First-principles data

When Ca₂Rh₃Sn₅ (Cmc2₁) is calculated with r2SCAN, the minimum site-exchange energy of two unlike atoms is 0.65 eV.
We ran r2SCAN on PtBiSb (P2₁3) and found that its minimum site-exchange energy of two unlike atoms is 0.06 eV.
When RbCdAuS₂ (Pcca) is calculated with r2SCAN, the minimum site-exchange energy of two unlike atoms is 1.02 eV.
When Zr₂Ge (P6̄2m) is calculated with r2SCAN, the minimum site-exchange energy of two unlike atoms is 3.91 eV.
When ZrTa₂N (P4/nmm) is calculated with r2SCAN, the minimum site-exchange energy of two unlike atoms is 1.83 eV.
We ran r²SCAN+rVV10 on AgCd2AlS4 (Pmn21) (elements: metals) and found that its minimum site-exchange energy of two unlike atoms is 0.31 eV.
We ran r²SCAN+rVV10 on NaYSe₂ (R3̄m) and found that its minimum site-exchange energy of two unlike atoms is 1.05 eV.
When MnCo5Al6 (P4/mmm) (elements: metals) is calculated with r2SCAN, the minimum site-exchange energy of two unlike atoms is 0.53 eV.
We ran r2SCAN on AgRuTe4 (P2/m) (elements: metals) (remark: another defect is cheaper) and found that its minimum site-exchange energy of two unlike atoms is 1.28 eV.
When Ag2InGaTe4 (I-4) is calculated with r²SCAN+rVV10, the minimum site-exchange energy of two unlike atoms is 0.04 eV.
We ran r2SCAN on SrGd₂O₄ (Pnma) and found that its minimum site-exchange energy of two unlike atoms is 1.03 eV.
When KCaSb (P4/nmm) (elements: metals) is calculated with r2SCAN, the minimum site-exchange energy of two unlike atoms is 1.60 eV.
When HoGa (Cmcm) is calculated with r2SCAN (remark: another defect is cheaper), the minimum site-exchange energy of two unlike atoms is 3.63 eV.
We ran r2SCAN on LiGaO₂ (Pna2₁) (elements: metals) and found that its minimum site-exchange energy of two unlike atoms is 2.07 eV.
When DyAl3 (Pm-3m) is calculated with r2SCAN, the minimum site-exchange energy of two unlike atoms is 3.60 eV.
We ran r²SCAN+rVV10 on Rb₂SnTe₅ (I4/mcm) and found that its minimum site-exchange energy of two unlike atoms is 1.45 eV.